r2SCAN+rVV10 predicts that the point defect O_{i}^0 in CN4Nb4W (No. 156) (40-atom cell) has a D(E) averaged from about 0.4 eV below to about 0.4 eV above E_F of 0.212 states/eV per atom.
GGA-PBE predicts that PtSeTe (P3m1) (remark: doubtful) has a D(E) averaged from about 0.4 eV below to about 0.4 eV above E_F of 0.318 states/eV per atom.
DFT-LDA gives the point defect B_{Al} in Al2Cu (No. 71) (1 in 18) a D(E) averaged from about 0.4 eV below to about 0.4 eV above E_F of 0.313 states/eV per atom.
GGA-PBEsol predicts that the point defect O_{N} in CNTiV (No. 160) (25% O) has a D(E) averaged from about 0.4 eV below to about 0.4 eV above E_F of 0.364 states/eV per atom.
GGA-PBE predicts that the point defect Al_{Ge} in Ge2Si2Ti3V (No. 47) (1 in 8) has a D(E) averaged from about 0.4 eV below to about 0.4 eV above E_F of 0.700 states/eV per atom.
GGA-PBE gives Al3FeLu2 (No. 166) a D(E) averaged from about 0.4 eV below to about 0.4 eV above E_F of 0.795 states/eV per atom, a degree of spin polarisation around E_F of -20.13 % and a max. atomic spin moment m_s of 2.052 μB.
GGA-PBE gives Ge5Si6Sn (No. 156) a D(E) averaged from about 0.4 eV below to about 0.4 eV above E_F of 0.076 states/eV per atom.
r²SCAN predicts that YCd2Si2 (P-3m1) has a D(E) averaged from about 0.4 eV below to about 0.4 eV above E_F of 0.341 states/eV per atom.
LAK predicts that Co2P (No. 189) has a D(E) averaged from about 0.4 eV below to about 0.4 eV above E_F of 0.581 states/eV per atom, a degree of spin polarisation around E_F of -30.09 % and a max. atomic spin moment m_s of 1.412 μB.
GGA-PBE predicts that RhCoAl2 (P4/mmm) has a D(E) averaged from about 0.4 eV below to about 0.4 eV above E_F of 0.357 states/eV per atom, a degree of spin polarisation around E_F of 17.71 % and a max. atomic spin moment m_s of 0.308 μB.
PBE+D3(BJ) gives a two-dimensional structure of SSeSn2Te2 a D(E) averaged from about 0.4 eV below to about 0.4 eV above E_F of 0.287 states/eV per atom and an enthalpy of mixing from the two-dimensional end members SnSeTe and SnSTe of the same structure type of 1.128 meV/atom.
GGA-PBEsol predicts that CN2Nb2W (No. 38) has a D(E) averaged from about 0.4 eV below to about 0.4 eV above E_F of 0.175 states/eV per atom.